First-principles data

Crystal & Symmetry & System & Functional & Result \\
\hline
FeIrPt6 & I4/mmm & -1% biaxial strain in the (001) plane & r²SCAN & DOS within ~0.2 eV of EF 0.704 states/eV per atom; spin polarization ratio near the Fermi energy 8.05 %; largest single-site spin moment (m_max) 3.505 μ_B; energy relative to the unstrained structure 3.632 meV per atom; average in-plane stress (tensile positive) -4.013 GPa \\
AuAg2Bi4 & C2/m & at the lattice parameters of AuAg2Sn4 & PET-OMAD-S (machine-learned potential) & incompressibility 121 GPa \\